According to r²SCAN with HSE06's shift, Ge–Si–O glass (26 at.% Ge, 7.3 at.% Si and 66.7 at.% O) (remark: a learned potential made the glass) has a theoretical optical band gap Eg from the Tauc plot of 5.14 eV and an index of refraction at 633 nm of 1.603.
According to r2SCAN, InGeSe glass (atomic ratio In:Ge:Se = 8:20:72) (remark: a learned potential made the glass) has a total dielectric constant (electronic + ionic) of 9.85.
According to r²SCAN with HSE06's shift, In–Ge–Ga–O glass (20.1 at.% In, 10.6 at.% Ge, 7.2 at.% Ga and 62.1 at.% O) (remark: a learned potential made the glass) has an index of refraction at 633 nm of 1.978.
At the r2SCAN level, Si–P–Ti–B–O glass (16.1 at.% Si, 9 at.% P, 4.8 at.% Ti, 2.3 at.% B and 67.8 at.% O) (remark: a learned potential made the glass) shows a total dielectric constant (electronic + ionic) of 5.57.
At the r²SCAN+rVV10 level, GaGeTeSe glass (atomic ratio Ga:Ge:Te:Se = 30:27:35:8) (remark: a learned potential made the glass) shows a density of 5.290 g cm⁻³, an elastic modulus of 42.0 GPa, a mean number of nearest neighbours of 3.46, a mean bond length ⟨d⟩ of 2.599 Å and an energy of formation from the elements of -0.155 eV/atom.
At the a learned potential level, amorphous Si61Ta34Al5 oxide shows a density of 3.823 g cm⁻³, a number density (ρN) of 63.34 atoms/nm³ and a cation coordination number (average) of 4.393.
According to r2SCAN, Si–Al–O–N glass (31.5 at.% Si, 6.9 at.% Al, 38.2 at.% O and 23.4 at.% N) (remark: a learned potential made the glass) has a form. energy of -2.139 eV/atom.
According to r2SCAN, Hf–Al–Si–O glass (26.5 at.% Hf, 4.1 at.% Al, 3.4 at.% Si and 66 at.% O) (remark: a learned potential made the glass) has a total dielectric constant (electronic + ionic) of 16.7.
At the r2SCAN level, amorphous Hf52Mg19La15Sr14 oxide (remark: a learned potential made the glass) shows a total dielectric constant (electronic + ionic) of 18.2.
According to r²SCAN+rVV10, amorphous Al45Si32Ba23 oxide (remark: a learned potential made the glass) has a density of 3.408 g cm⁻³, an elastic modulus of 75.4 GPa, an avg. CN of cations of 4.90, a mean bond length ⟨d⟩ of 2.119 Å and an energy of formation from the elements of -3.21 eV/atom.
According to r2SCAN, Al–Si–K–O glass (23.5 at.% Al, 10.5 at.% Si, 6.5 at.% K and 59.5 at.% O) (remark: a learned potential made the glass) has a total dielectric constant (electronic + ionic) of 6.35.
At the r²SCAN+rVV10 level, amorphous Si47La39Al14 oxide (remark: a learned potential made the glass) shows a density of 4.271 g cm⁻³, an elastic modulus of 80.6 GPa, an avg. CN of cations of 5.29, a mean bond length ⟨d⟩ of 2.116 Å and an energy of formation from the elements of -3.37 eV/atom.